According to HSE06 on r²SCAN geometries, an In atom (bonded to 5 O and 1 H; to 6 O without the defect; 1.91 Å from the defect) at interstitial H (charge -1; as H on metal; nearest metals Zn at 1.7 Å, In at 1.9 Å, In at 2.6 Å, Zn at 2.7 Å and In at 3.0 Å) in amorphous In-Ga-Zn oxide (In:Ga:Zn = 2:1:1) (remark: such values missed their lab check, which had only other elements; a learned potential made the glass; usually not the lowest form at this charge) has a C_Q(¹¹⁵In) of -179 MHz. According to LAK on r²SCAN geometries, an In atom (bonded to 5 O at 2.13 to 2.19 Å) in amorphous multicomponent oxide with In, Ga and Zn cations in a mole ratio of 5:1:3 (non-defective cell, melt-quench realization 1) (remark: such values missed their lab check, which had only other elements; a learned potential made the glass; the sign means little, as η is near 1) has a C_Q(¹¹⁵In) of 156 MHz. According to r2SCAN meta-GGA, an In atom (bonded to 6 O; 2.80 Å from the defect) at interstitial H (charge -1; as a hydroxyl; nearest metals Ga at 2.7 Å, In at 2.8 Å, In at 2.8 Å, Zn at 2.9 Å and In at 2.9 Å) in amorphous-phase InGaZnO4 (remark: such values missed their lab check, which had only other elements; a learned potential made the glass; it may ionize in a larger cell; metals trap two of the electrons, and in HSE06 such forms are almost never as stable as charge +1) has a C_Q(¹¹⁵In) of 151 MHz and an electric-field-gradient (EFG) asymmetry η of 0.65. According to HSE06 on r²SCAN geometries, an In atom (bonded to 6 O at 2.08 to 2.36 Å) in amorphous In-Ga-Zn oxide (In:Ga:Zn = 3:1:2) (defect-free, quenched sample 5) (remark: such values missed their lab check, which had only other elements; a learned potential made the glass) has a C_Q(¹¹⁵In) of -168 MHz. At the r2SCAN meta-GGA level, an In atom (bonded to 6 O; 3.86 Å from the defect) at an O vacancy (charge 0; the missing O was bonded to 1 In and 2 Ga; nearest metals Ga at 1.4 Å, Ga at 1.6 Å, In at 2.6 Å, In at 3.8 Å and In at 3.9 Å) in amorphous In-Ga oxide (In:Ga = 1:1) (remark: such values missed their lab check, which had only other elements; a learned potential made the glass) shows a C_Q(¹¹⁵In) of -179 MHz and an electric-field-gradient (EFG) asymmetry η of 0.80. At the LAK on r²SCAN geometries level, an In atom (bonded to 5 O; 2.61 Å from the defect) at interstitial H (charge -1; as H on metal; nearest metals In at 1.9 Å, Ga at 2.4 Å, In at 2.6 Å, Ga at 2.9 Å and In at 3.0 Å) in a-InGaO (In:Ga = 2:1) (remark: such values missed their lab check, which had only other elements; a learned potential made the glass; usually not the lowest form at this charge) shows a C_Q(¹¹⁵In) of 177 MHz. At the r2SCAN meta-GGA level, an In atom (neighbours O at 2.07, 2.10, 2.10, 2.14 and 2.43 Å; nearest metal Ga at 3.38 Å; 2.8 Å from the defect) at interstitial H (charge +1; as a hydroxyl; nearest metals In at 2.5 Å, In at 2.8 Å, In at 2.9 Å, In at 3.1 Å and In at 3.1 Å) in amorphous multicomponent oxide with In, Ga and Zn cations in a mole ratio of 3:1:1 (remark: such values missed their lab check, which had only other elements; a learned potential made the glass) shows a C_Q(¹¹⁵In) of 176 MHz and an electric-field-gradient (EFG) asymmetry η of 0.70. According to HSE06 on r²SCAN geometries, an In atom (bonded to 5 O; 3.99 Å from the defect) at an O vacancy (charge 0; the missing O was bonded to 4 Zn; nearest metals Zn at 1.7 Å, Zn at 1.9 Å, Zn at 1.9 Å, Zn at 3.0 Å and In at 3.4 Å) in amorphous In-Ga-Zn oxide (In:Ga:Zn = 1:1:4) (remark: such values missed their lab check, which had only other elements; a learned potential made the glass) has a C_Q(¹¹⁵In) of -193 MHz. At the LAK on r²SCAN geometries level, an In atom (bonded to 5 O; 3.11 Å from the defect) at interstitial H (charge +1; as a hydroxyl; nearest metals Ga at 2.3 Å, Zn at 2.5 Å, Zn at 2.9 Å, In at 3.0 Å and In at 3.1 Å) in amorphous In-Ga-Zn oxide (In:Ga:Zn = 2:2:1) (remark: such values missed their lab check, which had only other elements; a learned potential made the glass; the sign means little, as η is near 1) shows a C_Q(¹¹⁵In) of -141 MHz. At the LAK on r²SCAN geometries level, an In atom (bonded to 5 O at 2.03 to 2.26 Å) in a-InZnO (In:Zn = 1:3) (non-defective cell, melt-quench realization 3) (remark: such values missed their lab check, which had only other elements; a learned potential made the glass) shows a C_Q(¹¹⁵In) of -285 MHz. At the LAK on r²SCAN geometries level, an In atom (bonded to 6 O; 3.79 Å from the defect) at an O vacancy holding one H (charge -1; as H on metal; the missing O was bonded to 1 In, 1 Ga and 1 Zn; nearest metals Ga at 1.4 Å, In at 1.8 Å, Zn at 2.2 Å, In at 3.2 Å and Zn at 3.3 Å) in amorphous multicomponent oxide with In, Ga and Zn cations in a mole ratio of 4:2:3 (remark: such values missed their lab check, which had only other elements; a learned potential made the glass; it may ionize in a larger cell; metals trap two of the electrons, and in HSE06 such forms are almost never as stable as charge +1) shows a C_Q(¹¹⁵In) of 228 MHz. According to HSE06 on r²SCAN geometries, an In atom (bonded to 6 O at 2.18 to 2.44 Å) in a-InGaO (In:Ga = 1:2) (non-defective cell, melt-quench realization 2) (remark: such values missed their lab check, which had only other elements; a learned potential made the glass) has a C_Q(¹¹⁵In) of 179 MHz.